Calculated properties

According to GGA-PBEsol, cubic LiCaPb₂ (F4̄3m, #216) has a formation energy per atom of -0.3 eV per atom.